Computed values

r2SCAN run on cubic BaH₆NaRh [F4̄3m, #216] finished: binding energy of a hydrogen-like donor = 159.25 meV, orbital radius of a hydrogen-like donor = 5.3 Å, static permittivity that screens a point charge = 9.5
r²SCAN+rVV10 run on monoclinic antimony(III) sulfide (Sb₂S₃) [P2₁/c, #14] finished: energy of formation = -0.3 eV per atom [lab value: Sb2S3 (amorphous): formation enthalpy = -151 kJ/mol (298 K, orange form)]
r2SCAN run on double perovskite MnNiO₆Sm₂ finished: density = 7.61 g/cm³, energy above competing phases = -45 meV/atom
r²SCANh run on monoclinic F₈NaO₄₀Ti₈Tl₇W₈ [Cm, #8] finished: calculated band gap = 4.2 eV
r²SCAN+U+V run on olivine-type lithium cobalt arsenate, element: Co finished: mean U by linear response in r2SCAN = 7.22 eV, mean V to the ligands by linear response in r2SCAN = 0.91 eV
r²SCAN+rVV10 run on monoclinic AuBiMo₂O₈ [C2/m, #12] finished: volume = 13 Å³ per atom
r²SCAN, from the Fermi surface run on tetragonal Ni₄VZn₃ [P4/mmm, #123] finished: mean plasma frequency = 4.94 eV
derived from HSE06, and from the study of doping limits (r²SCAN, against HSE06's band edges) run on monoclinic LaN₂P [C2/c, #15] finished: span between the two doping limits = 1.30 eV
r²SCAN+rVV10 run on orthorhombic Ba₂CdTe₃ (001) [Pnma, #62] (remark: from the mean of two faces 1.0 eV apart) finished: semilocal electron affinity = 3.11 eV, semilocal ionisation energy = 4.90 eV
RPBE run on rhombohedral Pd₄Y₃ (145̄0) [R3̄, #148] finished: adsorption energy of H by RPBE = -0.393 eV, adsorption energy of CO by RPBE = -0.83 eV, adsorption energy of H less that of CO by RPBE = 0.43 eV
r2SCAN run on BiScO4 [P2/c] finished: density = 6.97 g/cm³, energy above competing phases = 25 meV/atom, cohesive energy = 5.06 eV/atom
r2SCAN run on orthorhombic Ga₂Li₆Zn [Cmcm, #63] finished: volume = 15 Å³ per atom